DFT results

PET-MAD-S 1.6 (machine-learned potential) gives the (100) Ag4Cu surface (#129) (4.3 Å film) (remark: doubtful: the cell's symmetry or starting geometry may have kept it from a lower structure) a surface energy of 1.2 J/m^2.

DFT (r2SCAN) gives the (010) surface of PbSnS2 (C2/m) (4.1 Å film) a surface energy of 0.1 J/m^2.

PET-MAD-S 1.6 (machine-learned potential) predicts that the (110) CdSn3Se4 surface (#123) (8.8 Å film) has a surface energy of 0.3 J/m^2.

PET-OMat-S (machine-learned potential) predicts that the (110) Y2PtIn surface (#123) (5.0 Å film) has a surface energy of 0.8 J/m^2.

DFT (PBEsol) gives the (110) TiNb2Mn3 surface (#123) (4.2 Å film) a surface energy of 2.7 J/m^2.

hybrid DFT (HSE06) predicts that the (100) AgCu2Al4 surface (#107) (5.5 Å film) (remark: doubtful: it includes the strain energy of another functional's geometry) has a surface energy of 1.1 J/m^2.

r2SCAN+SOC predicts that the (001) InBr2 surface (#52) (15.5 Å film) (remark: doubtful: it includes the strain energy of another functional's geometry) has a surface energy of 0.1 J/m^2.

HSEsol predicts that the (010) Ca3Zn2Ge4 surface (#12) (8.4 Å film) (remark: doubtful: it includes the strain energy of another functional's geometry) has a surface energy of 0.9 J/m^2.

r2SCAN+rVV10 gives the (0001) MgCoO3 surface (#148) (4.5 Å film) (remark: doubtful: it includes the strain energy of another functional's geometry) a surface energy of 1.4 J/m^2.

r2SCAN+D3(BJ)+SOC gives the (100) surface of BaCuAs (I41md) (11.0 Å film) (remark: doubtful: it includes the strain energy of another functional's geometry) a surface energy of 1.1 J/m^2.

MACE-MPA-0 (machine-learned potential) gives the (100) Pt4CuSn surface (#12) (6.6 Å film) a surface energy of 1.2 J/m^2.

hybrid DFT (HSE06) gives the (11-20) corundum-type V2O3 surface (#167) (9.5 Å film) (remark: doubtful: it includes the strain energy of another functional's geometry) a surface energy of 1.6 J/m^2.

MS1 predicts that the (101) Cs3Au2Br surface (#123) (8.0 Å film) has a surface energy of 0.2 J/m^2.

r2SCAN+SOC predicts that the (010) LuO2 surface (#12) (7.1 Å film) has a surface energy of 1.6 J/m^2.

PET-MAD-S 1.6 (machine-learned potential) predicts that the (100) YIn6 surface (#125) (9.8 Å film) has a surface energy of 0.6 J/m^2.

PET-MAD-S 1.6 (machine-learned potential) predicts that the (101) Tl2PtCl4Br2 surface (#139) (5.7 Å film) has a surface energy of 0.1 J/m^2.